Calculated properties

Task: estimate the r²SCAN+rVV10 result for Rb5Fe2O3Br5 (R-3m).
Answer: density 3.61 g/cm³, energy above competing phases 131 meV/atom and cohesive energy 3.77 eV/atom

Task: estimate the r²SCAN+U+rVV10 result for InCrF3 (P3121).
Answer: density 4.95 g/cm³